## SnFeSe3 [P2_1/m]
r2SCAN+rVV10 results
mass per unit volume: 5.62 g cm⁻³
energy above the convex hull of competing phases: 28 meV per atom
cohesive energy of the solid: 3.70 eV/atom
total DOS at the Fermi energy: 0.09 per eV per atom

## Tc3La2O9 [I23]
HSE06 results
calculated E_gap: 2.2 eV